DFT results

## MoV2Ti in #71
mBEEF results
theoretical energy gap: 0.00 eV

## Er2SbSe in #166
HISS results
theoretical energy gap: 0.00 eV

## Ag2GeSTe2 in #36
evGW@r²SCAN results
theoretical energy gap: 0.83 eV

## manganese(II) selenide in #194
DFT-r2SCAN results
remark: not the ground state; doubtful: it relaxed to a cell whose proportions differ from the given one's by over 8%
theoretical energy gap: 0.04 eV
experiment: MnSe (NaCl type, Fm-3m): band gap 2.5 eV

## Ni2Ti2SiGe in #26, 4 + 4 superlattice
r²SCAN+rVV10 results
theoretical energy gap: 0.00 eV

## Hf4MnFeIr2 in P4/nmm, 2 + 2 superlattice
PBEsol+DMFT results
theoretical energy gap: 0.00 eV

## SnGeO4 in Pmma, 2 + 2 superlattice
GW (G0W0 from PBE) results
theoretical energy gap: 3.05 eV

## NbTaTe4 in #156, 4 + 4 superlattice
rVV10 results
theoretical energy gap: 0.00 eV

## GaInHf4C2 in #166, 2 + 2 superlattice
r²SCAN+SOC results
theoretical energy gap: 0.00 eV

## ZnRuY2C in #123
HISS results
theoretical energy gap: 0.00 eV

## PdCu4Au2 in P-4m2
TASK results
theoretical energy gap: 0.00 eV

## Ni2ZrHfGe4 in #99
HSE12 results
theoretical energy gap: 0.00 eV